We ran r²SCAN+U on indium aluminum vanadium oxide (In2AlVO6) (space group R3) and found that its E above hull is 57 meV atom⁻¹ and its crystallographic density Dx is 6.23 g cm⁻³. We ran HSE on calcium manganese tantalum oxide (Ca2MnTaO6) (space group P-1) and found that its magnitude of the largest Mn magnetic moment within atomic spheres is 3.29 Bohr magnetons. When Ti8Mo2Rh (space group C2/m) is calculated with r²SCAN, the real part of the dielectric function at 633 nm is -1.8 and the imaginary permittivity ε″ at 633 nm is 25. We ran r²SCAN on intermetallic La2Ag6In (space group P-3m1) and found that its unscreened free-electron (Drude) plasma energy is 3.84 eV, its minimum unscreened ħω_p over polarizations is 3.66 eV, its lowest plasmon frequency is 9.66 eV, its localised surface plasmon Q factor (−ε1/ε2) for 633 nm light is 0.83, its solar absorptance αs (opaque) is 34 % and its luminous transmittance T_lum for a 10 nm thin film is 35 %.